crystal; space group; method; result
CdSb4Se4; P-3m1, No. 164; HSE06 with spin-orbit coupling; "band gap by HSE06 with spin-orbit coupling 0.13 eV; inversion energy by HSE06 (negative if inverted) -0.38 eV"
Sn3Sb2Te6; R-3m; HSE06 with spin-orbit coupling; "band gap by HSE06 with spin-orbit coupling 0.12 eV; inversion energy by HSE06 (negative if inverted) 0.12 eV"
LaZn3Bi2Sb; R3m; HSE06 with spin-orbit coupling; band gap by HSE06 with spin-orbit coupling 0.00 eV
CaLaPtAuAs2; Pmma, No. 51; HSE06 with spin-orbit coupling; band gap by HSE06 with spin-orbit coupling 0.00 eV
In4BiSb3; P2/m, No. 10; HSE06 with spin-orbit coupling; "band gap by HSE06 with spin-orbit coupling 0.00 eV; inversion energy by HSE06 (negative if inverted) -0.01 eV"
Ba3Mg4Hg2Bi6; C2/m; HSE06 with spin-orbit coupling; "band gap by HSE06 with spin-orbit coupling 0.00 eV; inversion energy by HSE06 (negative if inverted) -0.19 eV"
Na2Mg3Pb2; Ibam; HSE06 with spin-orbit coupling; "band gap by HSE06 with spin-orbit coupling 0.00 eV; inversion energy by HSE06 (negative if inverted) -0.58 eV"
CdGaBiSe; P3m1, No. 156; HSE06 with spin-orbit coupling; band gap by HSE06 with spin-orbit coupling 0.00 eV
La2PtBiSb; R3m, No. 160; HSE06 with spin-orbit coupling; "band gap by HSE06 with spin-orbit coupling 0.00 eV; inversion energy by HSE06 (negative if inverted) -0.15 eV"
LiGa4PbAs3; P-43m, No. 215; HSE06 with spin-orbit coupling; "band gap by HSE06 with spin-orbit coupling 0.00 eV; inversion energy by HSE06 (negative if inverted) -0.61 eV"
Ba4Bi2Te; I-42d, No. 122; HSE06 with spin-orbit coupling; "band gap by HSE06 with spin-orbit coupling 0.99 eV; inversion energy by HSE06 (negative if inverted) 0.99 eV"
SrHg2As2; P-3m1, No. 164; HSE06 with spin-orbit coupling; band gap by HSE06 with spin-orbit coupling 0.00 eV